| compound | case | functional | remark | result |
|---|---|---|---|---|
| reaction Ir(C2H4)2(acac)(g) + 3/2 N2H4(g) → Ir(s) + 2 C2H4(g) + 3 HCN(g) + 2 CO(g) + 5 H2(g) | acac: acetylacetonate | CCSD(T) with measured sublimation enthalpies | - | ΔH(298 K) of reaction 3.93 eV |
| dissociation of an isolated ZnH(SH) molecule into Zn(SH) and H⁻ upon capture of a free electron | - | CCSD(T)//ωB97X-D3(BJ) | not checked against measurements | 0 K thermochemical threshold energy 2.65 eV |
| fluorinated β-Ga2O3(010) with 11.6 F/nm² | ligand transfer F* + AlCl(CH3)2 → Cl* + AlF(CH3)2, which hands Cl to a top Ga atom (originally bonded to 3 F and 2 O; already with 1 Cl in place of as many F), surface area of 1.37 nm² per cell | rev-vdW-DF2//r2SCAN+rVV10 | not checked against measurements; the surface is metastable, as it has a lower form | ΔE_ads before reaction (negative if bound) -1.77 eV |
| the aqueous cleavage of the Si-N bond of SiF3-NHSiH3 (a cluster model of silicon nitride) by two HF | 3 further explicit waters, etchant at 1 mol/L, its parts already together, associative path | ωB97M-V/C-PCM//B3LYP-D4 | this method missed its lab check | Gibbs free energy change from the separated reactants to the product complex at 25 °C -67.1 kJ/mol |
| Σ99 (771)[1-10] symmetric tilt grain boundary in diamond-cubic Ge | - | DFT-r2SCAN | not checked against measurements | perfect-crystal cleavage energy for the planes of the boundary 2.46 J/m2 |
| the gas-phase dissociative electron attachment e⁻ + Si(OMe)3(OPh) → Si(OMe)3 + OPh⁻ | - | r2SCAN-D4//ωB97X-D3(BJ) | not checked against measurements | 0 K thermochemical threshold energy 2.10 eV |
| Si(100) 2×1 with both atoms of every dimer bearing one F | etch step (*Si)2SiF2 + H(g) → (*Si)SiHF2 + *Si• (H• breaking the Si-Si back bond; once the site has reacted with 1 F2), surface area of 1.18 nm² per cell | r2SCAN+rVV10 | this method missed its lab check on barriers; no saddle was found; semilocal DFT tends to lower or remove radicals' barriers | energy barrier from the start of the reaction path 0.00 eV |
| the Si vacancy on Si-terminated C49 TiSi2(010) | ideal cut, lowest-energy termination | RPBE + transition-state theory with r2SCAN vibrations | the same calculation in r2SCAN missed its lab check on pure metals' adatoms; this ideal face wouldn't be stable in equilibrium | log₁₀(D_⊥ / cm² s⁻¹) of the defect at 300 °C, perpendicular to [100] -7.0; log10 of the surface-layer thickness–diffusivity product for mass transport (δD, cm^3 s^-1), 100 °C, across [100], at exact stoichiometry -24.1; log10 of the surface-layer thickness–diffusivity product for mass transport (δD, cm^3 s^-1), 300 °C, across [100], at exact stoichiometry -19.8; log10 of the surface-layer thickness–diffusivity product for mass transport (δD, cm^3 s^-1), 400 °C, across [100], at exact stoichiometry -18.6 |